First-principles data

Within LDA, the neutral S vacancy (site 4 of 8) in HfSnS₄ [P3m1] (48-atom cell, from the pure elements) (remark: doubtful: it includes the strain energy of another functional's geometry) is found to have an energy of formation of 1.79 eV.